r²SCAN on HSE06 geometries gives Mg at the Ga position paired with Fe at the Ga position in beta-Ga₂O₃ (C2/m, monoclinic) (charge +1, spin 3/2, on the Ga site with 6 O at a mean 2.00 Å and the Ga site with 6 O at a mean 2.00 Å, about C1 symmetry, nucleus: O with 1 Fe at 1.86 Å and 2 Ga at 1.89 to 1.91 Å, 1.86 Å from the atom with the most spin) (remark: the ground state is unsure; in a test radical the isotropic part was over 25% off the all-electron value) a ¹⁷O A_iso of -7.34 MHz and a uniaxial hyperfine constant b of the oxygen-17 nucleus (A∥ = a + 2b) of -5.20 MHz. r²SCAN+rVV10 gives a neutral As atom on P's site in InP(110) clean surface (1.47 nm² surface cell) an average As–host bond length in the topmost atomic layer of 2.61 Å, a ⟨d(As–host)⟩ for As in atomic layer 2 of 2.62 Å, an average As–host bond length for As in the third atomic layer of 2.62 Å, an average As–host bond length in the fourth layer of 2.61 Å and an average bond length between an As atom in the sixth atomic layer and its host neighbors of 2.61 Å. r2SCAN gives a Ga atom (bonded to 4 O; 2.61 Å from the defect) at interstitial H (charge -1; as a hydroxyl; nearest metals Zn at 2.4 Å, In at 2.6 Å, Ga at 2.6 Å, In at 2.7 Å and In at 2.9 Å) in amorphous In-Ga-Zn-O (In:Ga:Zn = 3:1:1) (remark: such values missed their lab check; a learned potential made the glass; metals trap two of the electrons, and in HSE06 such forms are almost never as stable as charge +1; includes a lasting rearrangement of the glass) a ⁷¹Ga C_Q of -7.3 MHz and an asymmetry parameter of the nuclear quadrupole interaction of 0.39. HSE06 + transition-state theory with a kT/h prefactor predicts that oxygen vacancy near the a-Hf₀.₅Zr₀.₅O₂/a-SiO₂ interface (1.9 Å into the amorphous SiO2 from interface 1, total charge 0, reaction: Si-Si + H2 → Si-H + H-Si) (remark: one path at one site in one model; may include a change elsewhere in the stack; not checked against measurements) has an order of magnitude, log10(k/s⁻¹), of the forward rate with zero-point vibrational energy correction at 125 °C of -22.3, an order of magnitude, log10(k/s⁻¹), of the forward rate with zero-point vibrational energy correction at 400 °C of -7.7, a zero-point-corrected log10 of the reverse reaction rate in s⁻¹ at 125 °C of -13.2 and a zero-point-corrected log10 of the reverse reaction rate in s⁻¹ at 400 °C of -2.3. r²SCAN+rVV10 gives an Al atom (in CH3Al; bonded to C, and to 3 Ge of the surface) of the adsorbed product of the step AlMe2* → AlMe* + Me* (earlier: AlMe3 monomer dissociates at its bond to Me) on bare Ge(100), with buckled dimers (p(2×2)) (coverage 0.78 per nm²) (remark: the product may have lower forms) a bond distance R(Al–C) of 1.95 Å, a length of the shortest bond from aluminum to surface germanium of 2.48 Å, a length of the longest bond from aluminum to surface germanium of 2.80 Å and a vertical position with respect to the top non-H surface atom prior to adsorption of 0.9 Å. HSE06 gives Mg on Hf's site next to Ta on Hf's site in HfZrO4 (Pc) (polar orthorhombic phase, Hf and Zr in alternate (001) planes, charge -2, spin 1/2, about C1 symmetry, nucleus: O with 1 Ta at 2.12 Å, 2 Zr at 2.15 to 2.23 Å and 1 Hf at 2.25 Å, 2.12 Å from the atom with the most spin) a ¹⁷O A_iso of 1.28 MHz, a uniaxial hyperfine constant b of the oxygen-17 nucleus (A∥ = a + 2b) of -3.50 MHz, a nuclear quadrupole coupling constant of ¹⁷O of 0.87 MHz, a nuclear quadrupole coupling asymmetry η of 0.82, a Voronoi spin population of the atom of 0.040 electrons and a PAW-sphere p spin population of the atom of 0.006 electrons. DD-r²SCAN predicts that Mn on B's site in cubic BAs (F-43m) (net spin 4 μB at charge 0 and 5 μB at charge -1) (remark: such values missed their lab check) has a vertical emission energy for radiative capture of an electron by the defect in charge state 0 of 1.23 eV, a vertical photoionization energy for electron emission from charge state -1 of 1.42 eV, a vertical emission energy for radiative hole capture at charge state -1 of 0.47 eV and a vertical photoionisation energy for hole release from charge state 0 of 0.65 eV. HSE06 on r²SCAN geometries gives a Zn atom (bonded to 5 O; 2.77 Å from the defect) at interstitial H (charge +1; as a hydroxyl; nearest metals Zn at 2.3 Å, Zn at 2.5 Å, Ga at 2.6 Å, Zn at 2.8 Å and Zn at 2.9 Å) in amorphous Ga-Zn oxide (Ga:Zn = 1:2) (remark: such values missed their lab check; a learned potential made the glass) a ⁶⁷Zn quadrupolar coupling constant C_Q of -25.2 MHz. ωB97M-V/SMD//B3LYP-D4 predicts that the aqueous cleavage of the Si-O bond of Si(OH)3-OAl(OH)2(H2O) (a cluster model of a silicate of Al) by HF with H3O⁺ (3 further explicit waters, etchant at 1 mol/L, its parts already together, associative path) (remark: this method missed its lab check; includes the metal's uptake of water; the metal may hold too few waters; forms with a further bridge, which can be much lower, were left out) has a G(reactant complex) − G(separated reactants) at 25 °C of -69.2 kJ mol⁻¹, a G(TS1) − G(separated reactants) for Si–F formation at 25 °C of -19.4 kJ mol⁻¹, a free-energy difference at 25 °C (first intermediate, an adduct, minus separated reactants) of -28.9 kJ mol⁻¹, a ΔG‡ of TS2 (2 H transfers) measured from the separated reactants at 25 °C of -10.5 kJ mol⁻¹, a ΔG(separated reactants → adduct Int2) at 25 °C of -52.4 kJ mol⁻¹ and a relative Gibbs energy of TS3 (Si-O scission, 25 °C, separated reactants = 0) of -22.9 kJ mol⁻¹. rev-vdW-DF2 predicts that CH₃CHI* on Ru(0001) bearing 3.1 pre-adsorbed N,N′-dimethylacetamidinate (Me-amd) ligands per nm² (1.59 nm² cell, Me-amd: N,N'-dimethylacetamidinate) has a net QTAIM charge on the adsorbate of -0.28 e, an adsorption-induced work function shift Δφ of 0.19 eV and a highest unscaled harmonic adsorbate frequency ω_max of 2998 cm^-1. HSE06 on r²SCAN+rVV10 geometries predicts that polar orthorhombic (Pca21) Hf₀.₅Zr₀.₅O₂ with Zn on 3.12% of the cation sites and compensating vacancies on 1.56% of the O sites (0% biaxially strained (111) film, disorder represented by a single Zr₁₆Hf₁₅ZnO₆₃ SQS, concerted polarization flip, polar and spacer layers exchanging roles) has a theoretical bandgap (at the transition state) of 5.44 eV. LAK on r²SCAN geometries gives an O atom (bonded to 3 Ga; 2.89 Å from the defect) at an O vacancy (charge 0; the missing O was bonded to 3 Ga; nearest metals Ga at 1.4 Å, Ga at 1.6 Å, Ga at 2.6 Å, Ga at 3.3 Å and Ga at 3.3 Å) in amorphous gallium-zinc oxide (5:1 Ga:Zn) (remark: such values missed their lab check; a learned potential made the glass; includes a lasting rearrangement of the glass) a C_Q(¹⁷O) of 5.75 MHz. r2SCAN predicts that a C antisite on the Si site paired with a C antisite on the Si site in β-SiC (3C polytype, charge +1, Cs symmetry, local vibrational mode: the 2nd highest of 5) (remark: may lie within the host's longitudinal optical band) has a harmonic vibrational frequency of 984 cm^-1. optB86b-vdW on r²SCAN geometries predicts that Nbᵢ migration in MoSi₂ (I4/mmm, tetragonal) (remark: not checked against measurements) has an Em in the (001) plane of 1.59 eV, an upper bound on the migration barrier for three-dimensional diffusion of 3.26 eV, an energy of the true interstitial relative to the lowest-energy configuration, in which it occupies a host site of 0.41 eV and an activation energy for migration as a true interstitial, with no stop on a host atom's site of 1.18 eV. HSE06 gives substitutional Y in cubic diamond (C) (charge 0, spin 1/2, about Cs symmetry, nucleus: C with 4 C at 1.49 to 1.59 Å and 1 Y at 2.43 Å, 1.49 Å from the atom with the most spin, mean of 2 alike) an A(¹³C) principal value (smallest in magnitude) of -11.5 MHz, a principal ¹³C hyperfine coupling constant of intermediate magnitude of -14.3 MHz, a ¹³C hyperfine tensor eigenvalue with the largest absolute value of -15.8 MHz and a part of the ¹³C hyperfine constant a_iso due to core-electron spin polarization of 1.15 MHz. CCSD(T)//ωB97X-D3(BJ) predicts that the gas-phase dissociative ionization e⁻ + AsMe2(OiPr) → AsMe(OiPr)⁺ + CH3 + 2 e⁻ (remark: not checked against measurements) has a thermodynamic energy threshold E_thr at 0 K of 9.82 eV. r²SCAN with HSE06 band edges gives Sn on Se's site in MgZn3Se4 (P-43m) (an ordered alloy, with the pure elements as reservoirs) (remark: not checked against measurements) an E_form (EF at midgap) of 4.27 eV and a most stable charge state with the Fermi level at midgap of 0.00 e. PBEsol gives H diffusion along the Σ3 (111)[1-10] symmetric tilt grain boundary in fcc Ir (remark: the same calculation in r2SCAN missed its lab check) a ΔE_seg (reference: most stable solute site in bulk Ir, negative = segregation favored) of 0.00 eV. ωB97M-V/C-PCM//B3LYP-D4 predicts that aqueous F⁻-induced Si–Si bond cleavage in SiH₃–SiH₃, a cluster model for silicon (6 additional explicit H₂O, etchant at 1 mol L⁻¹, associative reaction path) (remark: this method missed its lab check; the change with temperature is unreliable; rough, as its top isn't a saddle) has a log10 of the reaction rate per bond in 1/s from the Eyring equation at 80 °C with 1 M etchant of -0.4. r2SCAN predicts that Fe at the Al position in zinc-blende AlSb (charge state -1, 4 unpaired electrons) has an iron–antimony distance for the 4 closest antimony neighbors of 2.63 Å and a Fe–Sb stretching force constant for the 4 nearest Sb neighbors of 4.7 eV/Å². transition-state theory on RPBE//r²SCAN+rVV10 predicts that the reaction Bi (adatom) + Si (top layer) → Bi (top layer) + Si (adatom) (an adatom's exchange into the top layer) on clean Si(001)-2×1, strained by −1.5% in its plane (2.29 nm² cell) (remark: not checked against measurements; a structure isn't fully relaxed; its electronic state is in doubt; may be too high, as neighbouring dimers tilt alike at a saddle) has a lg(k/s⁻¹) at 400 °C of 2.9, a lg(k/s⁻¹) at 600 °C of 5.3, a lg(k/s⁻¹) at 800 °C of 6.7 and a lg(k/s⁻¹) at 1000 °C of 7.7. PBEsol gives the band of the N-H stretch of hydrogen-bonded NH2 bonded to Hf and Si (one mode per cell) at the reacting site after the step N-H* + Hf(NMe2)4 → N-Hf(NMe2)3* + HNMe2 on β-Si₃N₄(101̄0) covered with NH₂ (4.5 nm⁻²) and NH (4.5 nm⁻²) (cell area 1.3 nm²) (remark: such values missed their lab check in r2SCAN+rVV10; the product may have lower forms) a harmonic frequency of 2961 cm^-1. RPBE-D3//r²SCAN+rVV10 gives SiMeCl3 adsorbed on bare monoclinic ZrO2(-111) (coverage 0.75 per nm², reacted: split into SiCH3Cl2 (on O and Zr) and Cl (on Zr), 1 Si-Cl bond opened) (remark: not checked against measurements; other products may be lower) an energy of reactive adsorption from the gas phase, negative for exothermic adsorption of -2.17 eV. HISS predicts that an O vacancy holding one H in amorphous In-Ge oxide (In:Ge = 5:1) (Fermi energy set to the CBM, with respect to ½O₂ and ½H₂) (remark: a learned potential made the glass; not checked against measurements) has a standard deviation of the defect formation energy across sites (q = +1) of 0.32 eV.